Relaxed structures from a DFT study of Zn on Al's site near the interface of amorphous Al2O3 on amorphous InGa3Zn2O8

They can include metastable forms and reference structures, such as a clean host or a free molecule. Learned potentials proposed many of the starting structures, and made any amorphous part.

A periodic cell (Al51Ga30In10O158Zn21, net moment 1 μB), relaxed in HSE06:
270
Lattice="11 0 0 0 11 0 0 0 25.3497" pbc="T T T"
O 7.838 9.387 0.233
Ga 8.341 3.978 0.31
O 0.262 9.928 0.295
In 2.526 3.913 0.44
Zn 7.46 0.302 0.641
Zn 3.568 0.692 0.693
O 5.58 7.278 0.763
Ga 9.562 9.108 0.946
Ga 5.52 5.285 0.957
Ga 3.439 7.383 1.002
O 3.674 5.505 1.119
O 5.777 3.178 1.215
O 8.982 5.516 1.164
O 1.512 7.749 1.188
In 0.001 6.218 1.258
O 8.988 2.875 1.634
O 2.964 2.306 1.693
Zn 10.936 2.9 1.692
O 3.274 10.118 1.749
O 0.341 1.013 1.765
Zn 1.425 9.716 1.909
O 6.279 0.352 2.199
O 8.976 10.548 2.154
O 0.779 4.498 2.339
O 9.875 7.814 2.339
Ga 6.042 2.094 2.626
O 5.981 5.535 2.783
Zn 8.317 6.417 2.802
O 3.914 7.834 2.783
O 7.258 8.004 3.128
Ga 10.273 0.394 3.152
Zn 8.699 3.64 3.343
Ga 5.611 7.314 3.32
Ga 2.83 2.025 3.475
Ga 3.845 9.876 3.463
In 7.291 10.016 3.471
O 0.369 9.857 3.609
O 4.652 2.55 3.87
Zn 4.785 4.586 3.915
O 0.947 6.741 3.888
O 7.267 2.432 3.965
Ga 10.71 8.096 3.972
O 2.869 0.359 4.144
Ga 1.27 4.832 4.086
O 9.988 1.859 4.29
O 8.688 5.233 4.328
Zn 2.799 7.145 4.324
O 5.42 9.753 4.387
O 1.756 2.963 4.584
O 3.106 5.217 4.672
O 2.952 8.927 5.037
O 8.63 10.676 4.957
O 5.133 7.221 5.149
Zn 1.601 10.349 5.13
Ga 8.297 1.509 5.239
Ga 5.485 2.455 5.569
O 5.903 4.262 5.627
O 10.026 8.021 5.64
O 0.522 4.706 5.822
Zn 10.689 2.925 5.885
Ga 4.617 8.851 5.969
O 6.638 1.153 6.138
In 7.795 4.984 6.233
Zn 4.796 5.867 6.417
O 8.749 2.851 6.516
In 2.437 3.862 6.523
Zn 10.742 6.339 6.595
O 4.045 2.445 6.737
In 9.108 9.568 6.712
O 0.572 10.302 6.706
O 4.54 10.437 6.99
O 7.089 9.168 7.231
Ga 6.306 10.81 7.403
O 0.954 2.479 7.453
O 9.19 5.717 7.482
O 1.331 7.069 7.465
O 3.62 5.089 7.735
O 6.304 6.013 7.652
Zn 1.488 0.605 7.777
O 4.221 8.042 7.78
Ga 0.855 8.756 7.781
O 8.851 0.251 8.1
Ga 4.437 1.917 8.445
In 8.037 2.212 8.501
O 10.114 8.835 8.468
O 6.118 1.168 8.71
Zn 2.867 6.699 8.7
Ga 3.86 9.776 8.661
In 6.173 7.82 8.78
O 3.146 0.729 8.875
Ga 5.442 4.829 8.941
O 2.038 9.516 8.914
O 7.119 3.993 9.049
Ga 0.37 2.744 9.224
Zn 8.779 5.127 9.252
O 9.65 3.219 9.541
O 4.484 3.298 9.646
O 5.486 9.704 9.616
O 0.257 0.876 9.702
O 1.604 3.958 9.845
Ga 9.591 10.952 9.805
Ga 9.498 7.909 9.92
O 4.859 6.293 9.96
O 7.781 7.31 9.965
Zn 1.934 0.043 10.36
O 10.064 6.239 10.378
Zn 6.293 0.246 10.569
O 8.215 1.024 10.57
O 2.104 6.907 10.626
Ga 3.08 3.347 10.825
O 9.787 9.479 10.983
In 0.729 5.398 11.196
O 2.997 9.792 11.33
O 2.447 1.745 11.5
In 9.164 2.607 11.682
Zn 7.839 6.316 11.741
Ga 4.437 6.356 11.76
Ga 2.203 8.277 11.886
O 3.565 4.657 12.039
O 5.319 1.02 12.066
O 10.997 3.543 12.058
O 8.191 4.452 12.121
O 6.074 6.923 12.393
Zn 3.682 0.146 12.529
O 10.298 1.069 12.803
Ga 1.075 1.54 12.779
Ga 9.86 9.104 12.837
O 3.491 7.455 12.971
O 8.5 7.85 12.954
O 0.634 8.326 12.977
O 0.669 5.646 13.291
Ga 6.195 1.858 13.405
O 1.971 0.056 13.495
Ga 6.74 8.251 13.524
O 8.036 2.1 13.603
O 6.002 3.666 13.665
Al 0.16 4.059 13.829
Zn 4.125 4.122 13.771
Al 7.833 4.087 13.812
O 6.574 10.042 13.776
O 1.383 2.789 14.03
Al 0.728 7.067 14.264
O 9.73 10.036 14.417
Ga 9.452 0.952 14.563
O 9.541 4.008 14.561
O 7.508 5.613 14.759
Al 3.753 7.492 14.807
O 4.214 5.7 15.009
O 5.535 1.366 15.114
O 5.77 7.617 15.066
O 3.383 9.295 15.073
Al 2.029 10.475 15.127
O 2.108 6.806 15.27
O 10.354 7.302 15.301
Al 6.494 10.849 15.312
O 3.324 3.428 15.512
Al 5.893 5.792 15.602
Al 8.792 6.509 15.683
Al 1.504 2.505 15.807
Al 2.547 5.122 15.845
O 8.089 0.38 15.899
O 10.572 1.907 15.865
O 0.84 4.29 15.85
Al 9.979 9.008 15.913
O 2.328 0.949 16.038
O 8.296 8.231 16.037
O 0.709 9.658 16.024
Al 4.834 2.704 16.17
Al 9.879 3.582 16.353
O 5.876 4.13 16.457
O 5.753 9.803 16.493
Al 6.629 8.221 16.691
Al 4.091 9.349 16.71
O 8.184 2.883 16.935
O 9.078 5.204 16.864
O 4.085 7.64 17.001
O 6.738 6.397 17.133
Al 7.408 4.439 17.319
Al 8.058 1.225 17.461
O 2.631 5.286 17.589
O 2.962 10.198 17.64
O 4.402 1.938 17.656
O 1.627 2.57 17.754
Al 1.202 9.639 17.755
Al 2.77 1.034 17.902
Al 2.915 6.954 18.117
O 10.284 9.149 18.095
O 10.425 3.497 18.183
O 1.491 7.979 18.241
O 6.635 0.605 18.303
Al 1.253 4.335 18.339
O 6.952 8.567 18.396
O 9.442 0.823 18.489
Al 0.011 1.813 18.522
O 0.986 0.22 18.574
O 0.222 5.762 18.589
Al 9.548 5.112 18.917
Al 7.364 6.847 18.889
Al 10.841 7.471 18.935
O 7.67 4.867 18.991
O 9.107 6.929 19.023
Al 5.232 1.547 19.212
Al 6.452 10.061 19.304
Al 9.525 10.245 19.341
O 3.465 0.949 19.651
O 3.545 6.724 19.742
O 4.822 9.307 19.676
O 1.919 4.239 20.069
O 0.551 1.899 20.236
O 6.086 2.768 20.169
O 6.162 6.664 20.166
O 8.013 9.998 20.22
Al 1.067 0.154 20.464
O 5.741 0.363 20.58
Zn 6.213 4.677 20.572
Al 4.851 7.77 20.56
O 2.206 9.757 20.61
O 9.86 4.795 20.661
O 0.225 7.565 20.673
Al 3.902 10.516 20.655
Al 2.959 5.473 20.841
O 10.499 10.351 20.777
Al 1.366 3.025 21.252
Al 6.67 1.721 21.546
O 4.299 4.62 21.523
Al 0.079 5.898 21.509
Al 1.77 8.187 21.543
O 6.373 8.437 21.746
O 1.816 6.285 21.903
O 3.664 8.137 21.882
Al 7.716 9.646 21.92
O 8.359 2.386 21.99
Al 8.972 4.26 22.12
O 7.36 4.936 22.189
O 1.064 0.416 22.264
O 2.724 2.435 22.285
O 0.42 3.939 22.392
O 3.964 10.928 22.484
Al 10.691 10.233 22.606
O 7.05 0.099 22.735
Al 4.185 3.36 22.697
O 9.9 6.024 22.843
O 9.175 9.099 22.756
O 5.67 2.406 22.879
Al 2.532 0.813 23.042
O 0.878 8.865 23.049
Al 6.665 5.798 23.503
Al 4.26 7.892 23.495
Al 5.425 10.853 23.509
Al 8.79 1.81 23.61
O 5.086 6.405 23.564
Al 9.33 7.493 23.579
O 10.062 0.59 23.921
O 9.339 3.63 23.993
O 5.485 9.142 24.024
Al 0.115 3.995 24.082
O 7.669 7.148 24.086
O 4.098 3.449 24.462
O 2.95 8.08 24.646
O 2.145 0.55 24.701
Al 5.743 2.566 24.794
Al 1.115 8.437 24.796
O 7.561 1.939 24.881
O 6.714 4.651 24.917
O 5.184 0.823 24.954
O 0.977 5.188 25.014
O 10.34 7.741 25.01
O 0.606 2.635 25.107
Al 6.629 8.222 25.058
Al 0.454 0.782 25.258

A periodic cell (Al51Ga30In10O158Zn21, net moment 1 μB), relaxed in HSE06:
270
Lattice="11 0 0 0 11 0 0 0 25.3497" pbc="T T T"
Ga 8.369 3.888 0.228
O 7.864 9.406 0.224
O 0.247 9.915 0.283
In 2.474 3.866 0.428
O 5.601 7.093 0.496
Zn 7.515 0.332 0.712
Zn 3.575 0.68 0.673
Ga 9.566 9.094 0.937
Ga 5.478 5.136 0.977
Ga 3.293 7.293 1.01
O 3.635 5.454 1.131
O 5.754 3.165 1.237
O 8.923 5.457 1.157
In 10.927 6.177 1.229
O 1.44 7.721 1.198
O 8.966 2.831 1.629
O 0.325 0.98 1.749
O 2.948 2.287 1.696
Zn 10.91 2.867 1.682
O 3.253 10.129 1.762
Zn 1.403 9.766 1.892
O 6.262 0.345 2.213
O 8.961 10.544 2.157
O 0.722 4.476 2.344
O 9.826 7.796 2.333
Ga 6.023 2.08 2.651
O 3.923 7.792 2.716
O 5.932 5.546 2.772
Zn 8.258 6.414 2.753
O 7.162 8.011 2.938
Ga 10.26 0.388 3.155
Zn 8.659 3.681 3.29
Ga 5.574 7.305 3.392
Ga 2.812 2.015 3.478
Ga 3.834 9.884 3.462
In 7.276 9.992 3.467
O 0.351 9.841 3.6
O 4.634 2.543 3.878
Zn 4.757 4.578 3.926
O 0.916 6.728 3.885
O 7.266 2.449 3.955
Ga 10.682 8.081 3.955
Ga 1.238 4.816 4.08
O 2.868 0.356 4.168
O 9.984 1.832 4.307
O 8.627 5.257 4.304
Zn 2.763 7.135 4.285
O 5.409 9.681 4.37
O 1.745 2.959 4.584
O 3.077 5.222 4.653
O 8.602 10.662 4.948
O 2.947 8.905 5
Zn 1.584 10.329 5.123
Ga 8.277 1.505 5.224
O 5.133 7.198 5.188
Ga 5.457 2.449 5.583
O 5.88 4.257 5.626
O 9.98 8.014 5.618
O 0.486 4.694 5.813
Zn 10.664 2.908 5.894
Ga 4.585 8.832 5.986
O 6.607 1.127 6.099
In 7.779 4.974 6.226
Zn 4.768 5.835 6.448
O 8.717 2.845 6.512
In 2.401 3.858 6.528
Zn 10.72 6.343 6.581
O 4.023 2.45 6.746
In 9.096 9.569 6.712
O 0.555 10.293 6.694
O 4.516 10.428 6.978
O 7.073 9.166 7.221
O 1.313 7.074 7.442
Ga 6.283 10.806 7.396
O 0.939 2.469 7.454
O 9.173 5.708 7.471
O 3.563 5.09 7.736
O 6.287 5.995 7.666
Zn 1.472 0.589 7.787
O 4.202 8.039 7.79
Ga 0.838 8.754 7.782
O 8.856 0.251 8.098
Ga 4.429 1.929 8.453
In 8.045 2.211 8.513
O 10.098 8.825 8.461
O 6.117 1.18 8.688
Zn 2.834 6.69 8.701
Ga 3.847 9.783 8.668
In 6.166 7.82 8.782
O 3.148 0.731 8.877
O 2.019 9.537 8.899
Ga 5.474 4.829 8.988
O 7.138 3.991 9.083
Ga 0.38 2.745 9.233
Zn 8.793 5.127 9.254
O 9.662 3.221 9.542
O 5.49 9.721 9.592
O 0.263 0.876 9.699
O 4.489 3.31 9.651
O 1.611 3.965 9.845
Ga 9.595 10.957 9.807
Ga 9.49 7.919 9.929
O 4.87 6.296 9.975
O 7.774 7.32 9.966
Zn 1.94 0.057 10.373
O 10.059 6.245 10.373
Zn 6.299 0.255 10.561
O 8.22 1.033 10.564
O 2.084 6.919 10.61
Ga 3.082 3.36 10.836
O 9.798 9.488 10.982
In 0.723 5.405 11.201
O 3.013 9.789 11.309
O 2.456 1.75 11.495
In 9.182 2.611 11.693
Zn 7.857 6.322 11.751
Ga 4.465 6.36 11.779
Ga 2.212 8.278 11.881
O 3.581 4.666 12.046
O 5.332 1.023 12.059
O 0.013 3.552 12.06
O 8.205 4.457 12.12
O 6.097 6.93 12.405
Zn 3.706 0.131 12.527
O 10.32 1.069 12.8
Ga 1.097 1.537 12.789
Ga 9.879 9.118 12.845
O 8.518 7.866 12.946
O 3.506 7.465 12.964
O 0.649 8.336 12.975
O 0.673 5.66 13.29
Ga 6.211 1.859 13.402
O 1.999 0.05 13.49
Ga 6.764 8.26 13.54
O 8.053 2.097 13.597
O 6.019 3.668 13.66
Al 0.186 4.067 13.84
Zn 4.143 4.13 13.781
Al 7.852 4.094 13.815
O 6.587 10.053 13.776
O 1.415 2.796 14.022
Al 0.739 7.079 14.268
O 9.747 10.047 14.423
Ga 9.471 0.961 14.57
O 9.559 3.998 14.554
O 7.529 5.624 14.752
Al 3.774 7.503 14.809
O 4.238 5.713 15.009
O 5.552 1.374 15.11
O 5.79 7.63 15.074
O 3.416 9.303 15.076
Al 2.057 10.478 15.131
O 2.128 6.817 15.26
O 10.367 7.314 15.306
Al 6.511 10.856 15.315
O 3.344 3.445 15.519
Al 5.917 5.806 15.607
Al 8.802 6.523 15.697
Al 1.531 2.52 15.804
O 0.862 4.303 15.829
O 8.104 0.387 15.906
O 10.6 1.916 15.858
Al 2.566 5.144 15.857
Al 9.997 9.02 15.928
O 2.344 0.959 16.029
O 8.31 8.251 16.031
O 0.732 9.663 16.015
Al 4.856 2.716 16.166
Al 9.905 3.589 16.353
O 5.902 4.14 16.457
O 5.777 9.815 16.505
Al 6.656 8.236 16.71
Al 4.118 9.35 16.721
O 8.208 2.884 16.925
O 9.111 5.206 16.851
O 4.11 7.642 17.012
O 6.788 6.407 17.122
Al 7.443 4.444 17.314
Al 8.075 1.233 17.467
O 4.41 1.931 17.635
O 2.652 5.309 17.601
O 2.972 10.2 17.626
Al 1.216 9.636 17.746
O 1.656 2.582 17.755
Al 2.782 1.03 17.891
O 10.293 9.154 18.072
O 10.45 3.496 18.183
Al 2.955 6.974 18.163
O 1.499 7.975 18.226
O 6.65 0.628 18.327
Al 1.306 4.339 18.376
O 6.992 8.58 18.413
O 9.467 0.831 18.483
Al 0.036 1.819 18.524
O 1.013 0.225 18.568
O 0.251 5.741 18.648
Al 9.57 5.089 18.949
Al 7.38 6.842 18.897
Al 10.862 7.462 18.938
O 7.716 4.843 18.984
O 9.131 6.916 19.029
Al 5.225 1.553 19.189
Al 6.489 10.072 19.336
Al 9.542 10.25 19.331
O 3.495 0.942 19.646
O 4.846 9.357 19.664
O 3.538 6.795 19.799
O 5.986 2.862 20.114
O 2.011 4.242 20.089
O 6.111 6.611 20.068
O 0.598 1.906 20.235
O 8.046 10.053 20.232
Al 1.1 0.153 20.461
Zn 6.181 4.745 20.526
O 5.793 0.44 20.634
O 2.242 9.759 20.628
O 9.859 4.745 20.694
O 0.249 7.566 20.667
Al 5.008 7.858 20.656
O 10.54 10.342 20.747
Al 3.927 10.518 20.669
Al 2.99 5.533 20.884
Al 1.413 3.033 21.254
Al 6.617 1.868 21.457
Al 0.091 5.882 21.506
Al 1.799 8.165 21.536
O 4.314 4.739 21.683
O 6.26 8.634 21.778
O 1.81 6.295 21.932
O 3.676 8.112 21.933
Al 7.666 9.593 21.901
O 8.3 2.372 21.973
Al 8.936 4.237 22.156
O 7.321 4.947 22.185
O 1.077 0.404 22.266
O 2.764 2.41 22.28
O 0.504 3.963 22.397
O 3.998 10.909 22.505
Al 10.697 10.2 22.566
Al 4.175 3.373 22.722
O 9.175 9.084 22.706
O 9.912 6.056 22.808
O 7.204 0.114 22.88
O 5.669 2.422 22.868
Al 2.549 0.79 23.042
O 0.879 8.85 23.045
Al 8.51 1.391 23.454
Al 6.709 5.779 23.548
Al 9.35 7.507 23.529
Al 4.266 8.064 23.547
Al 5.478 10.87 23.518
O 5.114 6.513 23.771
O 10.017 0.508 23.869
O 9.327 3.76 23.955
Al 0.085 3.988 24.057
O 7.692 7.156 24.055
O 5.432 9.239 24.237
O 4.099 3.475 24.483
O 2.131 0.547 24.7
O 2.921 8.074 24.68
Al 5.756 2.592 24.786
Al 1.081 8.422 24.787
O 5.175 0.875 24.937
O 7.577 1.935 24.881
O 6.678 4.567 24.887
O 0.958 5.164 25.022
O 10.317 7.729 25.001
Al 6.683 8.258 25.01
O 0.562 2.615 25.09
Al 0.417 0.768 25.21
